* MgTiZn2 in Fm-3m, (110) surface, 11.1 Å film: HSE06 theoretical VBM–CBM gap 0.00 eV
* BaIrPdO₆ in P312, No. 149, (112̄0) surface, d_slab = 10.5 Å: HSE06 (remark: doubtful) theoretical VBM–CBM gap 0.91 eV
* ZrAuIn in F4̄3m, No. 216, (110) surface, d_slab = 20.4 Å: PBEsol theoretical VBM–CBM gap 0.00 eV
* MgSn₅Te₆ in C2/m, No. 12, (010) surface, d_slab = 19.8 Å: HISS theoretical VBM–CBM gap 0.70 eV
* AgHS in Aem2, No. 39, nanosheet, number of layers: 4: r2SCAN+rVV10 theoretical VBM–CBM gap 1.96 eV
* NaPrO2 in I41/amd, (001) surface, 5.4 Å film: TASK theoretical VBM–CBM gap 0.20 eV
* Sc₃CoAg₂ in Cmmm, No. 65: HSE06 theoretical VBM–CBM gap 0.00 eV
* double perovskite Cs₂NaYCl₆: LDA theoretical VBM–CBM gap 4.91 eV